Formula  Space group  Case  Method  Remark  Specific surface energy [J/m2]
tetragonal NiRh3(1 0 0) surface  I4/mmm  d_slab = 7.4 Å  DFT-r2SCAN  doubtful  2.56